Task: estimate the r2SCAN meta-GGA result for bismuth(III) oxide in No. 171.
Answer: net magnetization 0.00 μ_B/atom

Task: estimate the r2SCAN meta-GGA result for CaAuGaO$_4$ in No. 14.
Answer: formation energy -1.81 eV/atom

Q: What does r2SCAN meta-GGA give for MgOsH8 in I-4?
A: The net magnetization is 0.00 μ_B/atom.

Q: What does r2SCAN meta-GGA give for the (100) ScV$_2$Pd$_4$Sb$_4$ surface in No. 121?
A: The vacuum work function is 4.40 eV.

Q: What does r²SCAN+rVV10 give for ZrNO4 in C2/m?
A: The ρ is 3.32 g/cc, the formation energy ΔE$_{cp}$ relative to the most competing phases is 257 meV atom⁻¹ and the cohesive energy of the solid is 5.46 eV/atom.

Task: estimate the derived from G0W0@HSE06 result for Be$_2$SnSiAs$_4$ in No. 82.
Answer: G₀W₀ quasiparticle gap opening relative to HSE06 0.35 eV

Task: estimate the r2SCAN meta-GGA result for Bi$_6$IrO$_{12}$ in No. 148.
Answer: average volume per atom 15.2 Å3/atom

Q: What does r2SCAN meta-GGA give for Sr$_2$AlSbO$_5$ in No. 4?
A: The ρ is 4.94 g/cc, the formation energy ΔE$_{cp}$ relative to the most competing phases is 75 meV atom⁻¹ and the cohesive energy of the solid is 5.37 eV/atom.

Q: What does r2SCAN meta-GGA give for Sr$_2$CuNiCoFeN$_4$ in No. 11?
A: The ρ is 5.08 g/cc, the formation energy ΔE$_{cp}$ relative to the most competing phases is 131 meV atom⁻¹ and the cohesive energy of the solid is 4.38 eV/atom.

Q: What does PBEsol+DMFT at 600 K, paramagnetic give for Mn2Hf3MoN3 in Cmme (double counting: following, bands: pbesol, kelvin: 600)?
A: The paramagnetic DMFT band gap is 0.0 eV, the mass renormalisation factor within DMFT is 1.65, the γ per formula unit (DMFT) is 17.6 mJ/(mol K²), the largest persistent on-site moment along one axis in the paramagnetic DMFT solution is 0.73 μB and the maximum root-mean-square z component of the instantaneous local moment in DMFT is 2.16 μB.

Task: estimate the r2SCAN meta-GGA result for titanium beryllide in No. 139.
Answer: shear elastic modulus 145 GPa and Young's modulus (Y) 317 GPa
Experimentally, it has a shear modulus of 128 GPa (D2b) and a Young's modulus of 282 GPa (D2b).

Q: What does r²SCAN+U+rVV10 give for Cr$_2$SnO$_5$ in No. 166?
A: The formation energy is -1.95 eV/atom.

Q: What does r2SCAN meta-GGA give for NiPd5In2 in I4mm?
A: The formation energy is -0.42 eV/atom.

Task: estimate the r²SCAN+U result for BaPbCr$_2$O$_5$ in No. 11.
Answer: calculated E$_g$^dir 1.79 eV

Q: What does derived from AFQMC on cohesion (with the RPA's size correction) give for MgMoO4 in F-43m?
A: The correlation contribution to E$_{coh}$ is 2.60 eV/atom.

Q: What does DFT (PBEsol) give for Ti$_3$ZnC$_2$ MAX phase?
A: The net magnetization is 0.00 μ_B/atom.

Q: What does r2SCAN meta-GGA give for NbBe12 in I4/mmm?
A: The calculated band gap is 0.00 eV.
In the lab, NbBe12 (I4/mmm) shows a band gap of 0 eV (metallic, no gap).

Q: What does DFT (PBEsol) give for the (10$\bar{1}$1) NbFe$_2$AlC$_2$ surface in No. 194 (no spin)?
A: The surface energy per unit area is 2.30 J m⁻².

Task: estimate the r2SCAN meta-GGA result for Fe$_6$Rh$_2$Pt in No. 164.
Answer: formation energy -0.19 eV/atom

Task: estimate the a photovoltaic cell's simulation (drift-diffusion, with HSE06's gap and AMSET on r²SCAN's bands) result for Sr$_4$Bi$_2$Te in No. 122 (light: sun, lifetime: 1, gap: HSE06, bands: semilocal).
Answer: solar cell efficiency 12.7 %, open-circuit voltage under solar illumination 0.50 V, short-circuit photocurrent normalised to incident solar power 363 mA/W and fill factor under solar illumination 71 %

Q: What does r2SCAN meta-GGA give for Sr$_3$RhO$_5$ in No. 11 (remark: the magnetic order is undecided)?
A: The net magnetization is 0.11 μ_B/atom.

Q: What does r²SCAN+U give for Sr$_6$LaCuAl$_4$Os$_4$O$_{24}$ in No. 1?
A: The net moment per magnetic atom from an unconstrained noncollinear calculation is 0.00 μB.

Task: estimate the r2SCAN meta-GGA result for CaC$_2$As$_2$ in No. 2.
Answer: average volume per atom 19.0 Å3/atom

Q: What does HSE06 hybrid DFT give for Na$_3$Si$_3$N$_5$ in No. 8?
A: The formation energy is -0.83 eV/atom.